Within r²SCAN+rVV10, a cubic CsPbBr$_{3}$(100)/cubic PbS(100) stack is found to have an interfacial work of separation of 0.500 J/m2, a shortest distance across the interface of 2.92 Å and an interface dipole of 0.527 eV.

Within r²SCAN+rVV10, Pm-3m BaZrO3(100) on Fm-3m PbS(100), fit 3 is found to have an interfacial work of separation of 0.656 J/m2, a shortest distance across the interface of 2.64 Å and an interface dipole of -0.462 eV.